According to HSE06+SOC, holes in K2Pt(CN)6 (space group #162) (remark: The holes are so heavy that they may hop rather than move in bands, which the calculation assumes) has a S at carrier concentration 1e+18 cm⁻³ and T = 600 K of 758 μV/K, a S at carrier concentration 1e+19 cm⁻³ and T = 600 K of 560 μV/K, a S at carrier concentration 1e+20 cm⁻³ and T = 600 K of 360 μV/K and a S at carrier concentration 1e+21 cm⁻³ and T = 600 K of 151 μV/K.

According to r²SCAN, SrIrGe3 (space group #107) has a maximum phonon wavenumber of 250 1/cm, a ⟨ωph⟩ of 140 1/cm, a TD derived from the average phonon frequency of 269 K, a maximum phonon gap of 0 1/cm, a zero-point energy (ZPE) of 26.1 meV/atom and a specific heat cv at 298 K of 0.240 J/g·K.